crystal  system  functional  remark  result
silicon–palladium neutral-atom pair in isolation  lowest-energy electronic solution found, vs. two non-interacting atoms  scalar-relativistic Hartree-Fock  not checked against measurements  pair potential V(r) at r = 0.5 Å 1205.3 eV; pair potential V(r) at r = 0.6 Å 689.2 eV; pair potential V(r) at r = 0.7 Å 419.5 eV; pair potential V(r) at r = 0.8 Å 263.9 eV; pair potential V(r) at r = 0.9 Å 164.5 eV; pair potential V(r) at r = 1 Å 100.5 eV
phosphorus–bromine neutral-atom pair in isolation  lowest-energy electronic solution found, vs. two non-interacting atoms  scalar-relativistic MP2  not checked against measurements  pair potential V(r) at r = 1.6 Å 4.027 eV; pair potential V(r) at r = 1.8 Å -0.788 eV; pair potential V(r) at r = 2 Å -2.443 eV
carbon–xenon neutral-atom pair in isolation  lowest-energy electronic solution found, vs. two non-interacting atoms  scalar-relativistic PBE0  not checked against measurements  pair potential V(r) at r = 1 Å 71.40 eV; pair potential V(r) at r = 1.1 Å 46.44 eV; pair potential V(r) at r = 1.2 Å 29.82 eV; pair potential V(r) at r = 1.3 Å 18.96 eV; pair potential V(r) at r = 1.4 Å 11.96 eV; pair potential V(r) at r = 1.5 Å 7.461 eV
calcium–tin neutral-atom pair in isolation  lowest-energy electronic solution found, vs. two non-interacting atoms  scalar-relativistic ωB97M-V  not checked against measurements  pair potential V(r) at r = 2 Å 4.309 eV; pair potential V(r) at r = 2.2 Å 1.994 eV; pair potential V(r) at r = 2.4 Å 0.329 eV; pair potential V(r) at r = 2.6 Å -0.541 eV
calcium–copper neutral-atom pair in isolation  lowest-energy electronic solution found, vs. two non-interacting atoms  scalar-relativistic r²SCAN  not checked against measurements  pair potential V(r) at r = 1.1 Å 45.34 eV; pair potential V(r) at r = 1.2 Å 28.37 eV; pair potential V(r) at r = 1.3 Å 17.66 eV; pair potential V(r) at r = 1.4 Å 10.98 eV; pair potential V(r) at r = 1.5 Å 6.814 eV; pair potential V(r) at r = 1.6 Å 4.068 eV
aluminum–xenon neutral-atom pair in isolation  lowest-energy electronic solution found, vs. two non-interacting atoms  scalar-relativistic PBE0  not checked against measurements  pair potential V(r) at r = 1.2 Å 67.77 eV; pair potential V(r) at r = 1.3 Å 49.04 eV; pair potential V(r) at r = 1.4 Å 35.40 eV; pair potential V(r) at r = 1.5 Å 25.41 eV; pair potential V(r) at r = 1.6 Å 18.17 eV; pair potential V(r) at r = 1.8 Å 9.267 eV
oxygen–potassium neutral-atom pair in isolation  lowest-energy electronic solution found, vs. two non-interacting atoms  scalar-relativistic PBE0  not checked against measurements  pair potential V(r) at r = 1.4 Å 2.878 eV; pair potential V(r) at r = 1.5 Å 1.024 eV; pair potential V(r) at r = 1.6 Å -0.368 eV; pair potential V(r) at r = 1.8 Å -2.039 eV
argon–mercury neutral-atom pair in isolation  lowest-energy electronic solution found, vs. two non-interacting atoms  scalar-relativistic PBE0  not checked against measurements  pair potential V(r) at r = 0.7 Å 676.4 eV; pair potential V(r) at r = 0.8 Å 407.5 eV; pair potential V(r) at r = 0.9 Å 253.0 eV; pair potential V(r) at r = 1 Å 162.7 eV; pair potential V(r) at r = 1.1 Å 107.7 eV; pair potential V(r) at r = 1.2 Å 72.73 eV
silver–gold neutral-atom pair in isolation  lowest-energy electronic solution found, vs. two non-interacting atoms  scalar-relativistic PBE0  not checked against measurements  pair potential V(r) at r = 0.9 Å 464.3 eV; pair potential V(r) at r = 1 Å 294.7 eV; pair potential V(r) at r = 1.1 Å 190.3 eV; pair potential V(r) at r = 1.2 Å 124.1 eV; pair potential V(r) at r = 1.3 Å 80.70 eV; pair potential V(r) at r = 1.4 Å 52.36 eV
nitrogen–titanium neutral-atom pair in isolation  lowest-energy electronic solution found, vs. two non-interacting atoms  scalar-relativistic r²SCAN  not checked against measurements  pair potential V(r) at r = 0.1 Å 11201.3 eV; pair potential V(r) at r = 0.125 Å 7848.7 eV; pair potential V(r) at r = 0.15 Å 5767.8 eV; pair potential V(r) at r = 0.2 Å 3367.3 eV; pair potential V(r) at r = 0.25 Å 2100.5 eV; pair potential V(r) at r = 0.3 Å 1386.2 eV
carbon–iridium neutral-atom pair in isolation  lowest-energy electronic solution found, vs. two non-interacting atoms  scalar-relativistic LDA  not checked against measurements; lacks spin-orbit coupling, which matters here  pair potential V(r) at r = 0.8 Å 119.8 eV; pair potential V(r) at r = 0.9 Å 64.44 eV; pair potential V(r) at r = 1 Å 32.66 eV; pair potential V(r) at r = 1.1 Å 14.07 eV; pair potential V(r) at r = 1.2 Å 3.101 eV; pair potential V(r) at r = 1.3 Å -3.283 eV
beryllium–iodine neutral-atom pair in isolation  lowest-energy electronic solution found, vs. two non-interacting atoms  scalar-relativistic MP2  not checked against measurements  pair potential V(r) at r = 1.6 Å 1.471 eV; pair potential V(r) at r = 1.8 Å -1.618 eV; pair potential V(r) at r = 2 Å -2.764 eV
selenium–iodine neutral-atom pair in isolation  lowest-energy electronic solution found, vs. two non-interacting atoms  scalar-relativistic LDA  not checked against measurements  pair potential V(r) at r = 2.2 Å -2.766 eV; pair potential V(r) at r = 2.4 Å -3.279 eV
krypton–barium neutral-atom pair in isolation  lowest-energy electronic solution found, vs. two non-interacting atoms  scalar-relativistic MP2  not checked against measurements  pair potential V(r) at r = 1.5 Å 50.11 eV; pair potential V(r) at r = 1.6 Å 36.09 eV; pair potential V(r) at r = 1.8 Å 19.05 eV; pair potential V(r) at r = 2 Å 10.12 eV; pair potential V(r) at r = 2.2 Å 5.351 eV; pair potential V(r) at r = 2.4 Å 2.809 eV
strontium–tin neutral-atom pair in isolation  lowest-energy electronic solution found, vs. two non-interacting atoms  scalar-relativistic ωB97M-V  not checked against measurements  pair potential V(r) at r = 0.3 Å 11159.1 eV; pair potential V(r) at r = 0.35 Å 7651.9 eV; pair potential V(r) at r = 0.4 Å 5322.6 eV; pair potential V(r) at r = 0.45 Å 3770.1 eV; pair potential V(r) at r = 0.5 Å 2762.3 eV; pair potential V(r) at r = 0.6 Å 1596.2 eV
an isolated pair of neutral Na and Re atoms  lowest electronic state found, relative to the separate atoms  scalar-relativistic CCSD(T)  not checked against measurements  pair potential V(r) at r = 0.7 Å 375.6 eV; pair potential V(r) at r = 0.8 Å 230.6 eV
an isolated pair of neutral Be and Bi atoms  lowest electronic state found, relative to the separate atoms  scalar-relativistic CCSD(T)  not checked against measurements  pair potential V(r) at r = 0.7 Å 210.1 eV
an isolated pair of neutral C and As atoms  lowest electronic state found, relative to the separate atoms  scalar-relativistic CCSD(T)  not checked against measurements  pair potential V(r) at r = 0.4 Å 814.7 eV; pair potential V(r) at r = 0.45 Å 578.4 eV; pair potential V(r) at r = 0.5 Å 419.1 eV; pair potential V(r) at r = 0.6 Å 234.2 eV; pair potential V(r) at r = 0.7 Å 140.0 eV; pair potential V(r) at r = 0.8 Å 86.61 eV
an isolated pair of neutral Fe and Bi atoms  lowest electronic state found, relative to the separate atoms  scalar-relativistic r²SCAN  not checked against measurements  pair potential V(r) at r = 0.8 Å 487.7 eV; pair potential V(r) at r = 0.9 Å 305.0 eV
rubidium–molybdenum neutral-atom pair in isolation  lowest-energy electronic solution found, vs. two non-interacting atoms  scalar-relativistic Hartree-Fock  not checked against measurements  pair potential V(r) at r = 0.3 Å 9636.8 eV; pair potential V(r) at r = 0.4 Å 4544.2 eV; pair potential V(r) at r = 0.45 Å 3292.2 eV; pair potential V(r) at r = 0.5 Å 2347.8 eV; pair potential V(r) at r = 0.6 Å 1285.2 eV; pair potential V(r) at r = 0.7 Å 771.3 eV
nitrogen–krypton neutral-atom pair in isolation  lowest-energy electronic solution found, vs. two non-interacting atoms  scalar-relativistic CCSD(T)  not checked against measurements  pair potential V(r) at r = 0.4 Å 1028.3 eV; pair potential V(r) at r = 0.45 Å 743.5 eV; pair potential V(r) at r = 0.6 Å 324.9 eV; pair potential V(r) at r = 0.7 Å 200.8 eV; pair potential V(r) at r = 0.8 Å 123.5 eV; pair potential V(r) at r = 0.9 Å 75.12 eV
bromine–tellurium neutral-atom pair in isolation  lowest-energy electronic solution found, vs. two non-interacting atoms  scalar-relativistic MP2  not checked against measurements  pair potential V(r) at r = 0.35 Å 7318.8 eV; pair potential V(r) at r = 0.4 Å 5123.2 eV; pair potential V(r) at r = 0.8 Å 555.0 eV; pair potential V(r) at r = 0.9 Å 342.7 eV; pair potential V(r) at r = 1 Å 219.1 eV; pair potential V(r) at r = 1.1 Å 144.6 eV
iron–rhodium neutral-atom pair in isolation  lowest-energy electronic solution found, vs. two non-interacting atoms  scalar-relativistic r²SCAN  not checked against measurements  pair potential V(r) at r = 0.25 Å 11822.9 eV; pair potential V(r) at r = 0.3 Å 7578.3 eV; pair potential V(r) at r = 0.35 Å 5086.0 eV; pair potential V(r) at r = 0.4 Å 3535.1 eV; pair potential V(r) at r = 0.45 Å 2524.6 eV; pair potential V(r) at r = 0.5 Å 1853.2 eV
neon–aluminum neutral-atom pair in isolation  lowest-energy electronic solution found, vs. two non-interacting atoms  scalar-relativistic Hartree-Fock  not checked against measurements  pair potential V(r) at r = 0.1 Å 9789.6 eV; pair potential V(r) at r = 0.15 Å 5094.1 eV; pair potential V(r) at r = 0.2 Å 3067.4 eV; pair potential V(r) at r = 0.25 Å 1963.7 eV; pair potential V(r) at r = 0.3 Å 1302.8 eV; pair potential V(r) at r = 0.35 Å 894.5 eV
rubidium–yttrium neutral-atom pair in isolation  lowest-energy electronic solution found, vs. two non-interacting atoms  scalar-relativistic CCSD(T)  not checked against measurements  pair potential V(r) at r = 0.3 Å 9124.6 eV; pair potential V(r) at r = 0.5 Å 2265.8 eV; pair potential V(r) at r = 0.6 Å 1220.0 eV; pair potential V(r) at r = 0.7 Å 721.4 eV; pair potential V(r) at r = 0.8 Å 459.2 eV; pair potential V(r) at r = 0.9 Å 304.7 eV
cobalt–rhodium neutral-atom pair in isolation  lowest-energy electronic solution found, vs. two non-interacting atoms  scalar-relativistic PBE0  not checked against measurements  pair potential V(r) at r = 0.7 Å 547.1 eV; pair potential V(r) at r = 0.8 Å 309.9 eV; pair potential V(r) at r = 0.9 Å 182.4 eV; pair potential V(r) at r = 1 Å 109.5 eV; pair potential V(r) at r = 1.1 Å 66.07 eV; pair potential V(r) at r = 1.2 Å 39.63 eV
germanium–arsenic neutral-atom pair in isolation  lowest-energy electronic solution found, vs. two non-interacting atoms  scalar-relativistic LDA  not checked against measurements  pair potential V(r) at r = 0.6 Å 928.8 eV; pair potential V(r) at r = 0.7 Å 538.3 eV; pair potential V(r) at r = 0.8 Å 301.4 eV; pair potential V(r) at r = 0.9 Å 175.4 eV; pair potential V(r) at r = 1 Å 106.0 eV; pair potential V(r) at r = 1.1 Å 65.53 eV
fluorine–osmium neutral-atom pair in isolation  lowest-energy electronic solution found, vs. two non-interacting atoms  scalar-relativistic ωB97M-V  not checked against measurements  pair potential V(r) at r = 0.2 Å 10634.4 eV; pair potential V(r) at r = 0.25 Å 6547.2 eV; pair potential V(r) at r = 0.3 Å 4218.9 eV; pair potential V(r) at r = 0.35 Å 2804.3 eV; pair potential V(r) at r = 0.4 Å 1936.9 eV; pair potential V(r) at r = 0.45 Å 1379.9 eV
yttrium–platinum neutral-atom pair in isolation  lowest-energy electronic solution found, vs. two non-interacting atoms  scalar-relativistic Hartree-Fock  not checked against measurements; lacks spin-orbit coupling, which matters here  pair potential V(r) at r = 1.1 Å 149.0 eV; pair potential V(r) at r = 1.2 Å 92.79 eV; pair potential V(r) at r = 1.3 Å 57.80 eV; pair potential V(r) at r = 1.4 Å 35.61 eV; pair potential V(r) at r = 1.5 Å 21.55 eV; pair potential V(r) at r = 1.6 Å 12.66 eV
beryllium–niobium neutral-atom pair in isolation  lowest-energy electronic solution found, vs. two non-interacting atoms  scalar-relativistic MP2  not checked against measurements  pair potential V(r) at r = 0.35 Å 1008.3 eV; pair potential V(r) at r = 0.4 Å 714.8 eV; pair potential V(r) at r = 0.45 Å 517.3 eV; pair potential V(r) at r = 0.5 Å 382.6 eV; pair potential V(r) at r = 0.6 Å 222.4 eV; pair potential V(r) at r = 0.7 Å 136.4 eV
manganese–tellurium neutral-atom pair in isolation  lowest-energy electronic solution found, vs. two non-interacting atoms  scalar-relativistic ωB97M-V  not checked against measurements  pair potential V(r) at r = 2.2 Å -1.349 eV
an isolated pair of neutral O and Pd atoms  lowest electronic state found, relative to the separate atoms  scalar-relativistic MP2  not checked against measurements  pair potential V(r) at r = 0.7 Å 219.6 eV; pair potential V(r) at r = 0.8 Å 125.4 eV; pair potential V(r) at r = 0.9 Å 73.33 eV; pair potential V(r) at r = 1 Å 42.89 eV; pair potential V(r) at r = 1.1 Å 24.22 eV; pair potential V(r) at r = 1.2 Å 12.59 eV